First-principles data

When Ti2IrPdAl2 (space group No. 187) is calculated with r²SCAN, the real part of the dielectric constant at a wavelength of 633 nm is -3.8 and the imaginary part of the dielectric function at 633 nm is 23. When Ir2ZnB (space group No. 63) is calculated with r²SCAN, the real part of the dielectric constant at a wavelength of 633 nm is 5.6 and the imaginary part of the dielectric function at 633 nm is 14.